Simulation summary

| formula | symmetry | system | theory | remark | result |
|---|---|---|---|---|---|
| Ba2 Cd1 F2 Se2 | P4̄m2 | - | r²SCAN | - | theoretical largest gap near E_F 2.390 eV; theoretical HOMO-LUMO gap 2.390 eV |
| Sr3PbTe4 | P4/mmm | neutral Pb vacancy, 32-atom cell | r²SCAN-L | - | theoretical largest gap near E_F 1.583 eV; theoretical HOMO-LUMO gap 0.060 eV |
| Cs₂PuCl₆ (cesium hexachloroplutonate(IV)) | P3̄m1 | Se on the Cl site, substituted fraction x = 1/18 | PBEsol | - | theoretical largest gap near E_F 0.213 eV; theoretical HOMO-LUMO gap 0.213 eV |
| Hf1 S4 Se4 Zr3 | P1 | - | rVV10 | doubtful: it relaxed to a cell whose proportions differ from the given one's by over 8% | theoretical largest gap near E_F 0.462 eV; theoretical HOMO-LUMO gap 0.462 eV |
| Li2CdSiO4 | Pmn21 | Bi substituting for Si, 1 in 4 | PBEsol | - | theoretical largest gap near E_F 1.390 eV; theoretical HOMO-LUMO gap 0.000 eV |
| Bi2 Sb1 Sc1 Se6 | - | free-standing 2D crystal | HISS | - | theoretical largest gap near E_F 1.552 eV; theoretical HOMO-LUMO gap 1.552 eV |
| F4 K1 Na1 O2 W1 | P4/nmm | N on the O site (site 1 of 2), with 12.5% nitrogen | HSE06 | - | theoretical largest gap near E_F 2.563 eV; theoretical HOMO-LUMO gap 2.563 eV; net spin magnetisation per cell 1 μB; maximum local spin moment 0.529 μB |
| CdCN₂ (cadmium carbodiimide) | R3̄m | Zn on the Cd site, substituted fraction x = 1/8 | PBEsol | - | theoretical largest gap near E_F 2.083 eV; theoretical HOMO-LUMO gap 2.083 eV |